Simulation summary

formula & system & theory & remark & activation barrier relative to the adsorbed state [eV] & relative energy of the transition state (zero = separated reactants) [eV] & barrier for the reverse reaction [eV] & ΔE‡_overall, largest rise from any state to a subsequent one [eV] \\
\hline
otherwise hydrogen-covered silicon (110) surface & reaction SiH4(g) → SiH3* + H* (dissociative adsorption) at two bonded surface atoms (bare Si and bare Si), surface supercell of 1.25 nm² & HSE06-D3(BJ)//r2SCAN+rVV10 with a ωB97M-V cluster correction & r2SCAN+rVV10 missed its lab check on barriers & 0.48 & 0.08 & 2.43 & 0.48 \\